Computed values

* indium gallium selenide InGa₂Se₃ (space group C2/m): an independent-particle absorption spectrum (r2SCAN+rVV10, shifted to HSE06's gap) birefringence at 589 nm 0.165, refractive index at 589 nm 2.97, calculated height of the onset of absorption above the band gap 0.21 eV
* titanium niobium oxide Ti₄Nb₂O₁₃ (space group C2/c): an independent-particle absorption spectrum (r2SCAN, shifted to HSE06's gap) birefringence at 589 nm 0.109, refractive index at 589 nm 2.48, calculated height of the onset of absorption above the band gap 0.38 eV
* NbSe₂Cl₂ (space group C2/m): an independent-particle absorption spectrum (r2SCAN+rVV10, shifted to HSE06's gap) birefringence at 589 nm 0.321, refractive index at 589 nm 2.80, calculated height of the onset of absorption above the band gap 0.30 eV
* GaAl₂AsSe₃ (space group Pmm2): an independent-particle absorption spectrum (r2SCAN+rVV10, shifted to HSE06's gap) birefringence at 589 nm 0.009, refractive index at 589 nm 2.75, calculated height of the onset of absorption above the band gap 0.43 eV
* rock-salt SrS (space group Fm-3m): an independent-particle absorption spectrum (r2SCAN, shifted to HSE06's gap) birefringence at 589 nm 0.000, refractive index at 589 nm 2.14, calculated height of the onset of absorption above the band gap 0.52 eV [measured: refractive index = 2.107 (at 589 nm, 298 K)]
* CdSiSe₂S (space group P4₂/mnm): an independent-particle absorption spectrum (r2SCAN, shifted to HSE06's gap) birefringence at 589 nm 0.089, refractive index at 589 nm 2.35, calculated height of the onset of absorption above the band gap 0.34 eV
* Ge₂Cl₃F (space group Cm): an independent-particle absorption spectrum (r2SCAN+rVV10, shifted to HSE06's gap) birefringence at 589 nm 2.150, refractive index at 589 nm 2.76, calculated height of the onset of absorption above the band gap 0.23 eV
* La₄Ge₃S₁₂ (space group R3c): an independent-particle absorption spectrum (r2SCAN+rVV10, shifted to HSE06's gap) birefringence at 589 nm 0.004, refractive index at 589 nm 2.67, calculated height of the onset of absorption above the band gap 0.13 eV
* perovskite CdTiO₃ (space group Pnma): an independent-particle absorption spectrum (r2SCAN, shifted to HSE06's gap) birefringence at 589 nm 0.021, refractive index at 589 nm 2.47, calculated height of the onset of absorption above the band gap 0.21 eV
* barium sulfide BaS₂ (space group I4/mcm): an independent-particle absorption spectrum (r2SCAN+rVV10, shifted to HSE06's gap) birefringence at 589 nm 0.197, refractive index at 589 nm 2.34, calculated height of the onset of absorption above the band gap 0.54 eV
* orthorhombic CaTiO₃ (space group Pnma): an independent-particle absorption spectrum (r2SCAN, shifted to HSE06's gap) birefringence at 589 nm 0.006, refractive index at 589 nm 2.32, calculated height of the onset of absorption above the band gap 0.05 eV [measured: size of the birefringence = 0.002 (perovskite, orthorhombic, single crystal, at 589 nm), refractive index = 2.38 (perovskite, at 589 nm, mean index)]
* scandium chloride ScCl₃ (space group R-3): an independent-particle absorption spectrum (r2SCAN+rVV10, shifted to HSE06's gap) birefringence at 589 nm 0.042, refractive index at 589 nm 1.88, calculated height of the onset of absorption above the band gap 0.20 eV
* Rb2TeO3 (space group P-3): an independent-particle absorption spectrum (r2SCAN, shifted to HSE06's gap) birefringence at 589 nm 0.098, refractive index at 589 nm 1.74, calculated height of the onset of absorption above the band gap 0.18 eV
* rubidium magnesium molybdenum nitride Rb₄MgMoN₄ (space group I222): an independent-particle absorption spectrum (r2SCAN, shifted to HSE06's gap) birefringence at 589 nm 0.229, refractive index at 589 nm 2.18, calculated height of the onset of absorption above the band gap 0.23 eV
* barium palladium sulfide BaPd₂S₄ (space group P2₁/m): an independent-particle absorption spectrum (r2SCAN+rVV10, shifted to HSE06's gap) birefringence at 589 nm 0.393, refractive index at 589 nm 3.71, calculated height of the onset of absorption above the band gap 0.28 eV
* rubidium palladium sulfide Rb₂Pd₃S₄ (space group Fmmm): an independent-particle absorption spectrum (r2SCAN+rVV10, shifted to HSE06's gap) birefringence at 589 nm 0.275, refractive index at 589 nm 2.89, calculated height of the onset of absorption above the band gap 0.15 eV
* mercury tin fluoride Hg₃SnF₆ (space group P-1): an independent-particle absorption spectrum (r2SCAN+rVV10, shifted to HSE06's gap) birefringence at 589 nm 1.069, refractive index at 589 nm 2.32, calculated height of the onset of absorption above the band gap 0.42 eV
* Sb₄O₅ (space group I-4m2): an independent-particle absorption spectrum (r2SCAN, shifted to HSE06's gap) birefringence at 589 nm 0.012, refractive index at 589 nm 2.27, calculated height of the onset of absorption above the band gap 0.19 eV
* Hg₆(PF₆)Te₄F₃ (space group R-3): an independent-particle absorption spectrum (r2SCAN, shifted to HSE06's gap) birefringence at 589 nm 0.014, refractive index at 589 nm 2.17, calculated height of the onset of absorption above the band gap 0.18 eV
* GeS₂ (space group Ibam): an independent-particle absorption spectrum (r2SCAN+rVV10, shifted to HSE06's gap) birefringence at 589 nm 0.306, refractive index at 589 nm 2.28, calculated height of the onset of absorption above the band gap 0.73 eV [measured: GeS2 (amorphous): refractive index = 2.1635 (at 532 nm)]
* sodium hafnium fluoride Na₂HfF₆ (space group P-31m), gap: own, wavelength: 589, thickness: 500: r2SCAN meta-GGA birefringence at 589 nm 0.004, Abbe number 70.5
* monoclinic Ag₂Mo₂O₇ (space group P2₁/c): an independent-particle absorption spectrum (r2SCAN, shifted to HSE06's gap) birefringence at 589 nm 0.045, refractive index at 589 nm 2.48, calculated height of the onset of absorption above the band gap 0.03 eV
* Na2SnO2 (space group Pbca): an independent-particle absorption spectrum (r2SCAN+rVV10, shifted to HSE06's gap) birefringence at 589 nm 0.339, refractive index at 589 nm 2.25, calculated height of the onset of absorption above the band gap 0.33 eV
* RbSnCl3 (space group Cmcm): an independent-particle absorption spectrum (r2SCAN+rVV10, shifted to HSE06's gap) birefringence at 589 nm 0.190, refractive index at 589 nm 2.07, calculated height of the onset of absorption above the band gap 0.27 eV